Computed values

- ordered Hf₀.₅Ti₀.₅Pd₃ (P4/mmm): PET-OMat-S (machine-learned potential) formation energy -0.76 eV/atom
- FeCoNi₂ intermetallic (Pmm2): MS2 (remark: doubtful: it includes the strain energy of another functional's geometry) formation energy -0.11 eV/atom
- Sb₂Se₅ (C2/m): r²SCAN+D3(BJ) (remark: doubtful: it includes the strain energy of another functional's geometry) formation energy -0.09 eV/atom
- Rb₂AgHoF₆ (rubidium silver holmium fluoride) (P4/mcc): SevenNet-0 (machine-learned potential) formation energy -2.94 eV/atom
- Li₃AgSc₄Se₈ (lithium silver scandium selenide) (P3̄m1): DFT (LDA) (remark: doubtful: it includes the strain energy of another functional's geometry) formation energy -1.50 eV/atom
- Co₂InAg₃Cu₄ intermetallic (Amm2): r²SCAN+rVV10 (remark: doubtful: it includes the strain energy of another functional's geometry) formation energy 0.13 eV/atom
- TaCu2 (Cmcm): DFT-PBEsol formation energy 0.13 eV/atom
- Sc2ZnGeO5 (P3m1): RPA@r²SCAN formation energy -2.47 eV/atom
- ordered Ta₀.₅Nb₀.₅CoAl₂ (P4̄m2): DFT-PBEsol formation energy -0.22 eV/atom
- AgAuNiSb (silver gold nickel antimonide) (P3m1): DFT (r2SCAN) formation energy 0.24 eV/atom
- W₄NiGaS₈ (tungsten nickel gallium sulfide) (F4̄3m): MACE-MPA-0 (machine-learned potential) formation energy -0.59 eV/atom
- Rh₇Ag intermetallic (Fm3̄m): DFT (r2SCAN) formation energy 0.15 eV/atom
- CdIn7 (Fm-3m): GAM formation energy 0.00 eV/atom
- CaCu₂Si₂ (calcium copper silicide) (I4/mmm): OFR2 (remark: doubtful: it includes the strain energy of another functional's geometry) formation energy -0.42 eV/atom
- CaSO (Imm2): hybrid DFT (HSE06) formation energy -1.77 eV/atom
- Cl₂HgPb₂Se₂ (C2/m): SevenNet-l3i5 (machine-learned potential) formation energy -0.66 eV/atom